Calculated properties

According to DFT-PBEsol, Al3P2As [P3m1, no. 156] (remark: without LO-TO splitting) has a highest zone-center phonon frequency of 434 cm-1.
According to DFT (LDA), ZrTaN2 [P-3m1, no. 164] has a volume of 11.1 Å³/atom.
According to TM, famatinite Cu3SbS4 [I-42m] (+1.6% biaxial strain in the (100) plane) has a density of states within about 0.2 eV of the Fermi level of 0.179 states/eV per atom.
At the PBE0 level, CdInPS [R3m] shows a calculated band gap of 2.10 eV.